## Nb2ZrMoO8 in Pmm2, -1.5% uniaxial strain along [010]
PBEsol results
V/N: 10 Å^3/atom

## In4Se3S in Cm, -3% biaxial strain in the (100) plane
PBE+D3(BJ) results
V/N: 27 Å^3/atom